DFT results

Compound & Symmetry & System & Functional & Result \\
\hline
Cu3TaSe2S2 & Pmn21 & (120) surface & DFT (r2SCAN) & specific surface energy 0.2 J/m^2 \\
Ca₂MgMoO₆ & No. 14 & - & DFT (r2SCAN) & ρ 4.29 g/cc; E_compound − E_competing phases 0 meV per atom; E_coh 5.74 eV per atom \\
BeGa₂SiN₄ & No. 82 & - & hybrid DFT (HSE06) & calculated bandgap 4.7 eV \\
V2O5·H2O & P1 & - & r2SCAN+D4 & bulk modulus K 48 GPa \\
CaNi₅ & No. 63 & - & DFT (r2SCAN) & shear modulus 47 GPa; modulus of elasticity in tension 124 GPa \\
TaTeI3 & C2/c & - & hybrid DFT (HSE06) & ΔHf -0.5 eV per atom \\
barium carbide & No. 136 & - & DFT (r2SCAN) & magnetic moment per atom 0.0 μB per atom \\
SbTe₂F₆ & No. 2 & - & r2SCAN+rVV10 & magnetic moment per atom 0.0 μB per atom \\
Sr3SnSe3S & R3m & - & r2SCAN+rVV10 & bulk modulus K 43 GPa \\
Mn₃Co₂As₅ & No. 194 & - & DFT (r2SCAN) & bulk modulus K 86 GPa \\
Y₂Ge₃ & No. 69 & - & DFT (r2SCAN) & shear modulus 46 GPa; modulus of elasticity in tension 115 GPa \\
PdRuSbTe₃ & No. 6 & - & r2SCAN+rVV10 & ρ 8.27 g/cc; E_compound − E_competing phases 51 meV per atom; E_coh 3.92 eV per atom; D(EF) 0.46 per eV per atom \\